Task: estimate the r2SCAN+rVV10 result for C19H17NaO19Zn3 (P1, no. 1).
Answer: formation enthalpy -0.85 eV per atom

Q: What does DFT (r2SCAN) give for AlRh5Zn2 (I4/mmm, no. 139)?
A: The real part ε_1 of the complex permittivity for 633 nm light is -15 and the dielectric loss factor ε″ at 633 nm wavelength is 31.

Q: What does DFT (r2SCAN) give for Hf2Rh3Ga (P-3m1)?
A: The electric field gradient V_zz at Ga is -0.43 ×10²¹ V/m², the η of the EFG at Ga is 0.00, the absolute value of eQV_zz/h at the gallium nucleus is 1.79 MHz and the Ga NQR frequency ν_NQR (highest line) is 0.893 MHz.

Q: What does DFT (r2SCAN) give for gold (I4/mmm, no. 139) (remark: elastically unstable)?
A: The density is 18.5 g/cc.
Measurements on Au (native gold, Fm-3m) find a density of 19.3 g/cm³.

Task: estimate the DFT (r2SCAN) result for Ir3Si4Zr2 (Cmce, no. 64).
Answer: electric field gradient V_zz at Zr -8.71 ×10²¹ V/m², η of the EFG at Zr 0.43, absolute value of eQV_zz/h at the zirconium nucleus 37.1 MHz and Zr NQR frequency ν_NQR (highest line) 10.8 MHz

Task: estimate the DFT (r2SCAN) result for LaV2Ge2 (I4/mmm).
Answer: real part ε_1 of the complex permittivity for 633 nm light 7.1 and dielectric loss factor ε″ at 633 nm wavelength 19

Task: estimate the hybrid DFT (HSE06) result for Br5KPu (C2/c, no. 15).
Answer: calculated minimum vertical gap between the valence and conduction bands 2.00 eV

Q: What does r2SCAN+rVV10 give for AgGeF6 (C2/m)?
A: The largest spin magnetic moment in an atom-centered sphere is 0.62 Bohr magnetons.